Computed values

Rb3SeS2 (space group #150); GW (G0W0 from HSE06); calculated band-gap energy: 3.87 eV
Pt4Ge (space group #114); r²SCAN; calculated band-gap energy: 0.00 eV
cadmium germanium nitride (space group #92); HSE; calculated band-gap energy: 2.17 eV
VSBr (space group #11); HSE; calculated band-gap energy: 1.31 eV
MgSi5 (space group Pbcm); r²SCAN; calculated band-gap energy: 0.00 eV
Fr6Te2S (space group #189); HSE; calculated band-gap energy: 1.88 eV
LiMnP (space group R-3m); r2SCANh; calculated band-gap energy: 1.88 eV
IrWSe5 (space group #11); r2SCAN+rVV10; calculated band-gap energy: 0.00 eV